| formula | space group | case | method | remark | result |
|---|---|---|---|---|---|
| β-silicon nitride | P6_3/m | point defect Se_N, 2c (on the threefold axis) N site, charge +1 | PBEsol (partly with r²SCAN force constants) + T-matrix | not checked against measurements; the defect's scattering is probably a little low; a charged defect's resonance can depend on the cell's size; this method makes the pure crystal's conductivity far too high | lowest resonant phonon-scattering frequency (sharp or broad, from the scattering phase shifts) 3.2 THz |
| zinc-blende Si0.5Ge0.5 | - | Sb_Si-B_Si pair, an ordered alloy, charge 0, Cs symmetry, local vibrational mode: the highest of 3 | r2SCAN | - | share of the mode's kinetic energy (on the defect's B) 0.92; share of the mode's kinetic energy (on a Ge 2.13 Å from the defect's B) 0.04; angle of the motion from a ⟨100⟩ direction (for the defect's B) 18 degrees |
| Ag (elemental silver) | Fm-3m | Sc impurity | RPBE on r²SCAN geometries | the same calculation in r2SCAN missed its lab check on differences between solutes | equilibrium activation energy of diffusion by vacancies, from its most stable site 1.20 eV |
| Ag diffusion in bulk hcp Ru | - | - | PBEsol | the same calculation in r2SCAN missed its lab check | migration barrier of the pair of substitutional Ag and a vacancy on Ru sites 2.45 eV |
| amorphous oxide with a metal composition of In:Ga:Zn = 2:1:3 | - | In atom (bonded to 6 O; to 5 O without the defect; 3.48 Å from the defect) at interstitial H (charge -1; as H on metal; nearest metals Zn at 1.7 Å, Zn at 1.7 Å, Zn at 2.6 Å, Zn at 2.7 Å and Zn at 3.0 Å) | HSE06 on r²SCAN geometries | such values missed their lab check, which had only other elements; a learned potential made the glass; usually not the lowest form at this charge; includes a lasting rearrangement of the glass; the sign means little, as η is near 1 | quadrupole coupling C_Q of ¹¹⁵In 181 MHz |
| Si2CN4 (silicon carbodiimide nitride) | Aea2 | point defect W_i | HSE06 | a lower state may be missing; spin-orbit coupling matters here, and is left out; less sure for a partly filled d or f shell; the carriers may be the host's own; a charge may not be stable; the host's gap may be too narrow; this method missed its lab check | transition level above valence band (+3/+2) 0.38 eV; transition level below conduction band (+3/+2) 5.40 eV; transition level above valence band (-1/-3) 5.07 eV; transition level below conduction band (-1/-3) 0.72 eV |
| amorphous oxide with a metal composition of In:Ga:Zn = 4:1:1 | - | Zn atom (neighbours O at 1.83, 1.96 and 2.04 Å; nearest metal Ga at 2.67 Å; 1.85 Å from the defect) at an O vacancy (charge +1; the missing O was bonded to 2 In, 1 Ga and 1 Zn; nearest metals Zn at 1.9 Å, Ga at 2.0 Å, In at 2.5 Å, In at 2.7 Å and Ga at 3.2 Å) | HSE06 on r²SCAN geometries | a learned potential made the glass; the structure isn't a minimum in HSE06; this form is never the stable one in HSE06 | net s spin on the atom (in its PAW sphere) 0.027 electrons; net p spin on the atom (in its PAW sphere) 0.049 electrons; net d spin on the atom (in its PAW sphere) 0.020 electrons |
| TiN (titanium mononitride) | Fm-3m | ordered alloy with Mo substituting for 1 of 8 Ti atoms, neutral Ti7MoN8 cell of symmetry Fm-3m, in tension along [100], other stresses relaxed | r2SCAN | - | strain energy (at 1% tensile strain) 1.7 meV/atom; strain energy (at 2.5% tensile strain) 9.9 meV/atom; strain energy (at 5% tensile strain) 35.6 meV/atom; strain energy (at 7.5% tensile strain) 72.7 meV/atom; strain energy (at 10% tensile strain) 116.9 meV/atom; strain energy (at 12.5% tensile strain) 164.8 meV/atom |
| bare Ir(111) | - | band of the symmetric N-C stretch of CH3 bonded to N (one mode per cell) at the reacting site before the step SiMe3* → SiMe2* + Me* (earlier: SiMe3(NMe2) dissociates at its bond to NMe2), 1.0 nm² cell | rev-vdW-DF2 | such values missed their lab check in r2SCAN+rVV10 | harmonic wavenumber 889 cm-1 |
| C-type yttria | - | point defect Cl_O, charge 0, spin 1/2, about C1 symmetry, nucleus: Y with 6 O at 2.23 to 2.37 Å, 3.54 Å from the atom with the most spin | PBEsol on HSE06 geometries | hardly checked against measurements for such a metal; the orbital term is left out, and may be large; the isotropic part lacks core polarization | isotropic ⁸⁹Y hyperfine coupling a -26.2 MHz; axial ⁸⁹Y hyperfine coupling b (A∥ = a + 2b) -2.95 MHz |
| amorphous GaZnO_x (Ga/Zn = 1/1) | - | Ga atom (bonded to 4 O; 3.40 Å from the defect) at an O vacancy with one H 2.8 Å away (charge -1; as H on metal; the missing O was bonded to 2 Ga and 1 Zn; the metals nearest to the vacant site are Ga at 1.5 Å, Zn at 1.9 Å, Ga at 2.1 Å, Zn at 3.3 Å and Ga at 3.4 Å) | LAK on r²SCAN geometries | such values missed their lab check; a learned potential made the glass; metals trap two of the electrons | quadrupole coupling C_Q of ⁷¹Ga -15.9 MHz |
| polar o-phase (Pca21) HfO2 containing uncompensated O vacancies at a site concentration of 1.56% | - | (001) film at 0% biaxial strain, Hf32O63 cell, uniform polarization reversal through the tetragonal structure | HSE06 on r²SCAN+rVV10 geometries | not checked against measurements | switching barrier 80.1 meV per formula unit |
| m-hafnia | - | point defect Ca_Hf, charge -1, spin 1/2, about C1 symmetry, nucleus: O with 3 Hf at 2.04 to 2.16 Å, 2.65 Å from the atom with the most spin | HSE06 | this charge is never the stable one | isotropic ¹⁷O hyperfine coupling a -13.3 MHz; axial ¹⁷O hyperfine coupling b (A∥ = a + 2b) -12.8 MHz; quadrupole coupling eQVzz/h of ¹⁷O -1.38 MHz; field-gradient asymmetry η 0.51; net spin on the atom (in its Voronoi cell) 0.073 electrons; net s spin on the atom (in its PAW sphere) 0.002 electrons |
| amorphous InGaO_x (In/Ga = 1/2) | - | In atom (bonded to 5 O; 2.91 Å from the defect) at an O vacancy (charge +2; the missing O was bonded to 2 In and 1 Ga; nearest metals Ga at 2.2 Å, In at 2.5 Å, Ga at 2.5 Å, In at 2.9 Å and In at 3.5 Å) | HSE06 on r²SCAN geometries | such values missed their lab check, which had only other elements; a learned potential made the glass | quadrupole coupling C_Q of ¹¹⁵In 330 MHz |
| cyclo[CH2CH2CH2CH2CH2CH]* + * → cyclo[CH2CH2CH2CH2CHCH]* + H* over Rh(100) | - | - | RPBE//rev-vdW-DF2 | not checked against measurements | reaction energy (each species adsorbed separately) -0.22 eV |
| clean Mo(110) + 10.7 H/nm² | - | recoil ejection of MoH from the surface, kick along the outward normal to the group MoH as a whole with ligands that it shared with its neighbours, which has 10 Mo-Mo, 2 Mo-H and 2 H-Mo bonds to the surface and whose Mo lies 1.06 Å below the highest atom, 0.84 nm² cell at 0 K, one trajectory after a recoil of 8.915 eV, the departing fragment being the kicked atoms with any ligands that hung on them, less any that have broken away | r²SCAN molecular dynamics | - | rise of the departing fragment (at 132.98 fs) 3.52 Å; rise of the departing fragment (at 170.59 fs) 4.02 Å; rise of the departing fragment (at 207.7 fs) 4.50 Å |